DFT results

phosphorus replacing one tantalum atom 3.3 Å below the nitrogen-terminated (10-11) face of ε-phase TaN
functional: rev-vdW-DF2
d_min(P–Ta): 2.40 Å